Calculations on tiemannite (mercury selenide) (+2% isotropic strain within the (110) plane) with BEEF-vdW yield a softest optical mode frequency at q = 0 (negative if unstable) of 94.89 cm⁻¹.

Experiment gives unstrained HfO2 (phase not stated) a band gap of 5.8 eV (approximate). With SCAN+rVV10, we obtain for hafnia (HfO<sub>2</sub>) (Pca2<sub>1</sub>) (+1% isotropic strain within the (100) plane) a computed E<sub>gap</sub> of 4.8 eV.

With PBEsol, we obtain for Al<sub>4</sub>NP<sub>2</sub>Sb (P-4m2) a DOS near E<sub>F</sub> (about ±0.2 eV) of 0.045 states/eV per atom.

With mBEEF, we obtain for Zn<sub>7</sub>S<sub>4</sub>TeSe<sub>2</sub> (Cm) a computed smallest valence-to-conduction band gap at the same k-point of 1.586 eV.